First-principles data

PET-OMat-S (machine-learned potential) run on PdPtBr6 (R-3) finished: arithmetic mean of the Voigt and Reuss shear moduli = 7.28 GPa, modulus of elasticity (Hill average) = 19.81 GPa, single-crystal elastic constant C11 = 29.00 GPa, single-crystal elastic constant C12 = 13.80 GPa, single-crystal elastic constant C13 = 22.48 GPa, single-crystal elastic constant C33 = 56.08 GPa
DFT-PBEsol run on In2GeS (I-42d) finished: arithmetic mean of the Voigt and Reuss shear moduli = 20.94 GPa, modulus of elasticity (Hill average) = 55.13 GPa, single-crystal elastic constant C11 = 64.93 GPa, single-crystal elastic constant C12 = 43.01 GPa, single-crystal elastic constant C13 = 40.74 GPa, single-crystal elastic constant C33 = 71.62 GPa
SevenNet-l3i5+D3(BJ) (machine-learned potential) run on La3HF2Cl6 (Cm) finished: arithmetic mean of the Voigt and Reuss shear moduli = 15.19 GPa, modulus of elasticity (Hill average) = 39.25 GPa, highest Γ-point phonon frequency of the simulation cell = 1251 cm⁻¹, mixing energy relative to LaHCl2 and LaFCl2 in the R3m structure = -0.999 meV per atom, Voigt-Reuss-Hill Poisson ratio ν_VRH = 0.292
PET-OMat-S (machine-learned potential) run on SrCa2Tl2As4 (C2/m) finished: arithmetic mean of the Voigt and Reuss shear moduli = 18.23 GPa, modulus of elasticity (Hill average) = 46.01 GPa, Voigt-Reuss-Hill Poisson ratio ν_VRH = 0.262, longitudinal wave velocity of the polycrystalline aggregate = 3.279 km/s, polycrystalline transverse sound velocity = 1.863 km/s, Debye temperature from elastic constants = 196.8 K
PET-OMat-S (machine-learned potential) run on AlRuPdIn (F-43m) finished: arithmetic mean of the Voigt and Reuss shear moduli = 40.44 GPa, modulus of elasticity (Hill average) = 111.7 GPa, single-crystal elastic constant C11 = 182.8 GPa, single-crystal elastic constant C12 = 142.0 GPa, single-crystal elastic constant C44 = 63.80 GPa, Voigt-Reuss-Hill Poisson ratio ν_VRH = 0.380
rVV10 run on La2Y2TeSe3At4 (Cm) finished: arithmetic mean of the Voigt and Reuss shear moduli = 6.62 GPa, modulus of elasticity (Hill average) = 18.28 GPa, highest Γ-point phonon frequency of the simulation cell = 180.5 cm⁻¹, mixing energy relative to La4TeSe3At4 and Y4TeSe3At4 in the Cm structure = 10.53 meV per atom, Voigt-Reuss-Hill Poisson ratio ν_VRH = 0.380, hole eff. mass (directional harmonic avg.) = 0.471 m_e
PET-MAD-S 1.6 (machine-learned potential) run on CsZn4P2As (P4/mmm) finished: arithmetic mean of the Voigt and Reuss shear moduli = 26.78 GPa, modulus of elasticity (Hill average) = 65.83 GPa, single-crystal elastic constant C11 = 102.6 GPa, single-crystal elastic constant C12 = 10.00 GPa, single-crystal elastic constant C13 = 21.35 GPa, single-crystal elastic constant C33 = 60.42 GPa
MACE-MPA-0 (machine-learned potential) run on PtPb2 (Fm-3m) finished: arithmetic mean of the Voigt and Reuss shear moduli = 19.59 GPa, modulus of elasticity (Hill average) = 52.82 GPa, single-crystal elastic constant C11 = 106.3 GPa, single-crystal elastic constant C12 = 33.82 GPa, single-crystal elastic constant C44 = 12.65 GPa, Voigt-Reuss-Hill Poisson ratio ν_VRH = 0.348
PET-MAD-S 1.6 (machine-learned potential) run on Ba2Cd2Au4ZnCu (C222) finished: arithmetic mean of the Voigt and Reuss shear moduli = 14.50 GPa, modulus of elasticity (Hill average) = 40.26 GPa, Voigt-Reuss-Hill Poisson ratio ν_VRH = 0.389, longitudinal wave velocity of the polycrystalline aggregate = 2.852 km/s, polycrystalline transverse sound velocity = 1.217 km/s, Debye temperature from elastic constants = 141.9 K
MACE-MPA-0+D3(BJ) (machine-learned potential) run on CsRbNaIrCl6 (F-43m) finished: arithmetic mean of the Voigt and Reuss shear moduli = 14.78 GPa, modulus of elasticity (Hill average) = 37.22 GPa, highest Γ-point phonon frequency of the simulation cell = 319.5 cm⁻¹, Voigt-Reuss-Hill Poisson ratio ν_VRH = 0.259, longitudinal wave velocity of the polycrystalline aggregate = 3.372 km/s, polycrystalline transverse sound velocity = 1.923 km/s
PET-OMAD-S (machine-learned potential) run on IrRu3 (P63/mmc) finished: arithmetic mean of the Voigt and Reuss shear moduli = 196.2 GPa, modulus of elasticity (Hill average) = 493.1 GPa, single-crystal elastic constant C11 = 613.6 GPa, single-crystal elastic constant C12 = 181.8 GPa, single-crystal elastic constant C13 = 197.8 GPa, single-crystal elastic constant C33 = 656.5 GPa
SevenNet-0+D3(BJ) (machine-learned potential) run on BaSeSO6 (R3) finished: arithmetic mean of the Voigt and Reuss shear moduli = 4.12 GPa, modulus of elasticity (Hill average) = 10.93 GPa, single-crystal elastic constant C11 = 21.26 GPa, single-crystal elastic constant C12 = 13.75 GPa, single-crystal elastic constant C13 = 2.43 GPa, single-crystal elastic constant C33 = 18.23 GPa
PET-MAD-S 1.6 (machine-learned potential) run on LiC2N2Br (C2/m) finished: arithmetic mean of the Voigt and Reuss shear moduli = 11.22 GPa, modulus of elasticity (Hill average) = 28.32 GPa, Voigt-Reuss-Hill Poisson ratio ν_VRH = 0.263, longitudinal wave velocity of the polycrystalline aggregate = 4.015 km/s, polycrystalline transverse sound velocity = 2.278 km/s, Debye temperature from elastic constants = 288.9 K
MACE-MPA-0 (machine-learned potential) run on VHf2NbC4 (Pmmm) finished: arithmetic mean of the Voigt and Reuss shear moduli = 182.2 GPa, modulus of elasticity (Hill average) = 446.9 GPa, Voigt-Reuss-Hill Poisson ratio ν_VRH = 0.226, longitudinal wave velocity of the polycrystalline aggregate = 7.195 km/s, polycrystalline transverse sound velocity = 4.281 km/s, Debye temperature from elastic constants = 625.9 K
SevenNet-0 (machine-learned potential) run on LiTaN2 (R-3m) finished: arithmetic mean of the Voigt and Reuss shear moduli = 46.29 GPa, modulus of elasticity (Hill average) = 121.2 GPa, single-crystal elastic constant C11 = 339.6 GPa, single-crystal elastic constant C12 = 129.7 GPa, single-crystal elastic constant C13 = 18.77 GPa, single-crystal elastic constant C33 = 117.5 GPa
DFT-PBEsol run on LuSi2TaO8 (I-4m2) finished: arithmetic mean of the Voigt and Reuss shear moduli = 103.9 GPa, modulus of elasticity (Hill average) = 269.7 GPa, single-crystal elastic constant C11 = 418.1 GPa, single-crystal elastic constant C12 = 64.07 GPa, single-crystal elastic constant C13 = 141.9 GPa
MACE-MPA-0 (machine-learned potential) run on RhCuAl3 (I4mm) finished: arithmetic mean of the Voigt and Reuss shear moduli = 17.03 GPa, modulus of elasticity (Hill average) = 48.60 GPa, single-crystal elastic constant C11 = 188.0 GPa, single-crystal elastic constant C12 = 89.08 GPa, single-crystal elastic constant C13 = 94.58 GPa, single-crystal elastic constant C33 = 112.0 GPa
SevenNet-0 (machine-learned potential) run on Al2CO (I-42d) finished: arithmetic mean of the Voigt and Reuss shear moduli = 50.61 GPa, modulus of elasticity (Hill average) = 135.1 GPa, single-crystal elastic constant C11 = 157.6 GPa, single-crystal elastic constant C12 = 124.5 GPa, single-crystal elastic constant C13 = 113.2 GPa, single-crystal elastic constant C33 = 216.9 GPa
MACE-MPA-0 (machine-learned potential) run on Ti4AlO2S (P-6m2) (remark: doubtful: it relaxed to a cell whose proportions differ from the given one's by over 8%) finished: arithmetic mean of the Voigt and Reuss shear moduli = 67.84 GPa, modulus of elasticity (Hill average) = 177.6 GPa, single-crystal elastic constant C11 = 216.1 GPa, single-crystal elastic constant C12 = 101.7 GPa, single-crystal elastic constant C13 = 131.2 GPa, single-crystal elastic constant C33 = 246.4 GPa
MACE-MPA-0 (machine-learned potential) run on ZrTaW2Si2 (Fmm2) finished: arithmetic mean of the Voigt and Reuss shear moduli = 110.9 GPa, modulus of elasticity (Hill average) = 286.6 GPa, Voigt-Reuss-Hill Poisson ratio ν_VRH = 0.292, longitudinal wave velocity of the polycrystalline aggregate = 5.556 km/s, polycrystalline transverse sound velocity = 3.013 km/s, Debye temperature from elastic constants = 399.2 K
DFT-PBEsol run on HgGa2Se2Te2 (C2) finished: arithmetic mean of the Voigt and Reuss shear moduli = 18.75 GPa, modulus of elasticity (Hill average) = 47.53 GPa, Voigt-Reuss-Hill Poisson ratio ν_VRH = 0.267, longitudinal wave velocity of the polycrystalline aggregate = 3.062 km/s, polycrystalline transverse sound velocity = 1.726 km/s
MACE-MPA-0 (machine-learned potential) run on LaScNi2Sn2 (P-3m1) finished: arithmetic mean of the Voigt and Reuss shear moduli = 42.11 GPa, modulus of elasticity (Hill average) = 108.2 GPa, single-crystal elastic constant C11 = 169.2 GPa, single-crystal elastic constant C12 = 70.06 GPa, single-crystal elastic constant C13 = 48.95 GPa, single-crystal elastic constant C33 = 108.0 GPa
PET-OMAD-S (machine-learned potential) run on TaZnGa2 (P4/mmm) finished: arithmetic mean of the Voigt and Reuss shear moduli = 47.54 GPa, modulus of elasticity (Hill average) = 126.5 GPa, single-crystal elastic constant C11 = 161.2 GPa, single-crystal elastic constant C12 = 111.1 GPa, single-crystal elastic constant C13 = 98.33 GPa, single-crystal elastic constant C33 = 182.0 GPa
MACE-MPA-0+D3(BJ) (machine-learned potential) run on Au2AlAsS4 (P1) finished: arithmetic mean of the Voigt and Reuss shear moduli = 9.83 GPa, modulus of elasticity (Hill average) = 25.94 GPa, highest Γ-point phonon frequency of the simulation cell = 452.5 cm⁻¹, Voigt-Reuss-Hill Poisson ratio ν_VRH = 0.319, longitudinal wave velocity of the polycrystalline aggregate = 2.528 km/s, polycrystalline transverse sound velocity = 1.303 km/s